Calculated properties

Q: What does r²SCAN give for layered hexagonal (held flat) AlN with Hf on 6.25% of the cation sites and compensating vacancies on 2.08% of the cation sites (clamped to the wurtzite phase's (0001) plane at +2% biaxial strain, one quasi-random Al44Hf3N48 cell) (remark: not checked against measurements)?
A: The lattice constant a is 3.205 Å and the lattice constant c is 4.385 Å.

Task: estimate the r²SCAN result for dysprosium-doped GaN, hexagonal BN-like polymorph with planarity enforced, 4.17% cation-site doping (0 GPa, Ga46Dy2N48 quasirandom supercell, single configuration) (remark: not checked against measurements).
Answer: lattice constant a 3.333 Å and lattice constant c 4.754 Å

Task: estimate the LDA result for calcium and zirconium co-doped AlN, hexagonal BN-like polymorph with planarity enforced, 16.7% and 16.7% of cation sites respectively (wz (0001) in-plane lattice, ε∥ = -1%, 1 SQS, Al32Ca8Zr8N48) (remark: not checked against measurements).
Answer: lattice constant a 3.252 Å and lattice constant c 4.626 Å

Q: What does LDA give for rock salt AlN with Mg on 8.33% of the cation sites and Ge on 8.33% of the cation sites (stress-free, one quasi-random Al40Mg4Ge4N48 cell) (remark: not checked against measurements)?
A: The lattice constant a is 4.042 Å.

Q: What does GGA-PBEsol give for wurtzite GaN with Be on 4.17% of the cation sites and Ge on 4.17% of the cation sites (stress-free, one quasi-random Ga44Be2Ge2N48 cell) (remark: not checked against measurements)?
A: The lattice constant a is 3.166 Å and the lattice constant c is 5.160 Å.

Task: estimate the LDA result for layered hexagonal ZnO, held flat, with Al substituted on 12.5% of cation sites and 6.25% of cation sites left vacant for charge compensation (0 GPa, Zn39Al6O48 quasirandom supercell, single configuration).
Answer: lattice constant a 3.346 Å and lattice constant c 4.362 Å

Q: What does r²SCAN give for zinc and zirconium co-doped AlN, hexagonal BN-like polymorph with planarity enforced, 8.33% and 8.33% of cation sites respectively (wz (0001) in-plane lattice, ε∥ = +3%, 1 SQS, Al40Zn4Zr4N48) (remark: not checked against measurements)?
A: The lattice constant a is 3.264 Å and the lattice constant c is 4.392 Å.

Task: estimate the LDA result for perovskite SrZrO3 with 1 Nb for Zr and 1 N for O in 8 formula units (lowest arrangement found, stress-free, space group P1, pseudocubic axes a ≤ b ≤ c) (remark: not checked against measurements).
Answer: lattice constant a 4.032 Å, lattice constant b 4.042 Å, lattice constant c 4.070 Å, volume per formula unit 66.33 Å³, mean bond angle at the anions that join octahedra 155.0 degrees and largest deviation of a cell angle from 90° 0.5 degrees

Q: What does LDA give for gallium and lanthanum co-doped AlN, hexagonal BN-like polymorph with planarity enforced, 8.33% and 8.33% of cation sites respectively (0 GPa, Al40Ga4La4N48 quasirandom supercell, single configuration) (remark: not checked against measurements)?
A: The lattice constant a is 3.359 Å and the lattice constant c is 4.301 Å.

Q: What does r²SCAN give for sphalerite-type ZnO with 4.17% Li occupancy of the cation sites and a compensating vacancy fraction of 2.08% on the O sites (0 GPa, Zn46Li2O47 quasirandom supercell, single configuration) (remark: not checked against measurements)?
A: The lattice constant a is 4.557 Å.

Q: What does GGA-PBEsol give for Zn/W co-substituted Pca2₁ ZrO2 (Zn on 6.25% of cation sites, W on 6.25% of cation sites) (0 GPa, Zr28Zn2W2O64 quasirandom supercell, single configuration) (remark: not checked against measurements)?
A: The lattice constant a is 5.250 Å, the lattice constant b is 5.029 Å and the lattice constant c is 5.060 Å.

Q: What does GGA-PBEsol give for NaCl-type GaN with 12.5% Mg and 4.17% W substitution on the cation sublattice (0 GPa, Ga40Mg6W2N48 quasirandom supercell, single configuration) (remark: not checked against measurements)?
A: The lattice constant a is 4.250 Å.

Q: What does r2SCAN+rVV10 give for BaZrO3 perovskite with 2 H_i and 1 V_Ba per 8 f.u. (most favourable arrangement found, vanishing stress tensor, Pmm2, pseudocubic setting with a ≤ b ≤ c) (remark: not checked against measurements)?
A: The lattice constant a is 4.164 Å, the lattice constant b is 4.184 Å, the lattice constant c is 4.223 Å, the volume per formula unit is 73.57 Å³ and the mean bond angle at the anions that join octahedra is 168.3 degrees.

Q: What does r2SCAN+rVV10 give for Sb-substituted TiO2 (rutile phase, 4 Sb replacing Ti, 1 Ti vacancy, 12 f.u. cell) (lowest arrangement found, stress-free, space group Pmm2, the ideal rutile cell's axes a ≤ b) (remark: not checked against measurements; the rutile cell can't hold a distortion that may lower it)?
A: The lattice constant a is 4.620 Å, the lattice constant b is 4.620 Å, the lattice constant c is 3.021 Å, the volume per formula unit is 32.23 Å³ and the largest deviation of a cell angle from 90° is 0.2 degrees.

Task: estimate the r2SCAN+rVV10 result for NaCl-type GaN with 8.33% Be and 8.33% Si substitution on the cation sublattice (0 GPa, Ga40Be4Si4N48 quasirandom supercell, single configuration) (remark: not checked against measurements).
Answer: lattice constant a 4.178 Å

Task: estimate the r2SCAN+rVV10 result for wurtzite ZnS with Mg on 33.3% of the cation sites (stress-free, one quasi-random Zn32Mg16S48 cell) (remark: not checked against measurements).
Answer: lattice constant a 3.864 Å and lattice constant c 6.305 Å

Task: estimate the GGA-PBEsol result for anatase-type TiO2 with Ti-site co-doping by 1 Ga and 1 Sb per 16 formula units (most stable configuration found, fully relaxed, Pm symmetry, ideal anatase axes, a ≤ b) (remark: not checked against measurements).
Answer: lattice constant a 3.775 Å, lattice constant b 3.787 Å, lattice constant c 9.615 Å and volume per formula unit 34.36 Å³

Task: estimate the LDA result for NaCl-type AlN with 8.33% Li and 16.7% Si substitution on the cation sublattice (0 GPa, Al36Si8Li4N48 quasirandom supercell, single configuration) (remark: not checked against measurements).
Answer: lattice constant a 3.991 Å

Q: What does GGA-PBEsol give for Ruddlesden-Popper Sr4Ti3O10 with Sr-site Ba substitution (x = 4/2 per formula unit) (lowest arrangement found, stress-free, space group Fmm2, the ideal Ruddlesden-Popper cell's axes a ≤ b) (remark: not checked against measurements)?
A: The lattice constant a is 3.946 Å, the lattice constant b is 3.946 Å, the lattice constant c is 28.289 Å, the volume per formula unit is 220.29 Å³ and the mean bond angle at the anions that join octahedra is 177.1 degrees.

Task: estimate the r2SCAN+rVV10 result for Ba-alloyed rock-salt CaO containing 2 Ba in place of Ca per 16 formula units (one quasi-random cell, stress-free, space group Fmmm, pseudocubic axes a ≤ b ≤ c) (remark: not checked against measurements).
Answer: lattice constant a 4.885 Å, lattice constant b 4.885 Å, lattice constant c 4.888 Å, volume per formula unit 29.16 Å³ and largest deviation of a cell angle from 90° 0.3 degrees

Q: What does GGA-PBEsol give for polar orthorhombic (Pca21) Hf0.5Zr0.5O2 with Sr on 6.25% of the cation sites and compensating vacancies on 3.12% of the O sites ((111) thin film under +2% biaxial strain, one quasirandom Hf15Zr15Sr2O62 supercell) (remark: not checked against measurements)?
A: The lattice constant a is 5.254 Å, the lattice constant b is 5.086 Å and the lattice constant c is 5.148 Å.

Q: What does RPBE give for hexagonal indium(III) nitride in P63mc (B4 structure)?
A: The lattice constant a is 3.610 Å and the lattice constant c is 5.835 Å.

Q: What does GGA-PBEsol give for SiC in F-43m (under a constant hydrostatic pressure of 8 GPa)?
A: The lattice constant a is 4.310 Å.
Experimentally, SiC (fcc, F-43m) at ambient pressure has a = 4.35 Å.

Task: estimate the r2SCAN+rVV10 result for polar orthorhombic (Pca21) Hf0.25Zr0.75O2 with Y on 6.25% of the cation sites and compensating vacancies on 1.56% of the O sites (0 GPa, Zr23Hf7Y2O63 quasirandom supercell, single configuration).
Answer: lattice constant a 5.272 Å, lattice constant b 5.066 Å and lattice constant c 5.101 Å

Q: What does r²SCAN give for NaCl-type AlN with 8.33% In and 8.33% Lu substitution on the cation sublattice (0 GPa, Al40In4Lu4N48 quasirandom supercell, single configuration) (remark: not checked against measurements)?
A: The lattice constant a is 4.181 Å.

Task: estimate the LDA result for perovskite CaTiO3 with 1 Ce for Ti in 8 formula units (stress-free, space group P1, pseudocubic axes a ≤ b ≤ c) (remark: not checked against measurements).
Answer: lattice constant a 3.812 Å, lattice constant b 3.814 Å, lattice constant c 3.839 Å, volume per formula unit 55.79 Å³, mean bond angle at the anions that join octahedra 149.7 degrees and largest deviation of a cell angle from 90° 1.4 degrees

Task: estimate the LDA result for layered hexagonal (held flat) AlN with Sr on 4.17% of the cation sites and Hf on 4.17% of the cation sites (stress-free, one quasi-random Al44Sr2Hf2N48 cell) (remark: not checked against measurements).
Answer: lattice constant a 3.332 Å and lattice constant c 4.198 Å

Task: estimate the r²SCAN result for B3 (zinc blende) AlN substitutionally doped with 4.17 cation% Si and 4.17 anion% C (0 GPa, Al46Si2C2N46 quasirandom supercell, single configuration) (remark: not checked against measurements).
Answer: lattice constant a 4.371 Å

Q: What does RPBE give for cubic scandium mononitride in Fm-3m?
A: The lattice constant a is 4.544 Å.
In experiments on it, a = 4.501 Å (rock-salt, relaxed).

Q: What does LDA give for Be-alloyed rock-salt SrO containing 4 Be in place of Sr per 16 formula units (one special quasirandom structure, stress-free, space group P1, pseudo-cubic axes ordered a ≤ b ≤ c) (remark: not checked against measurements)?
A: The lattice constant a is 4.915 Å, the lattice constant b is 4.958 Å, the lattice constant c is 5.030 Å, the volume per formula unit is 30.42 Å³ and the largest deviation of a cell angle from 90° is 6.4 degrees.

Task: estimate the LDA result for layered hexagonal Al0.75Sc0.25N, held flat, with Si substituted on 6.25% of cation sites and 2.08% of cation sites left vacant for charge compensation (wz (0001) in-plane lattice, ε∥ = +3%, 1 SQS, Al32Sc12Si3N48) (remark: not checked against measurements).
Answer: lattice constant a 3.290 Å and lattice constant c 4.287 Å

Task: estimate the r²SCAN result for NaCl-type Al0.67Sc0.33N with 2.08% Ca and 2.08% Ti substitution on the cation sublattice (0 GPa, Al30Sc16TiCaN48 quasirandom supercell, single configuration) (remark: not checked against measurements).
Answer: lattice constant a 4.242 Å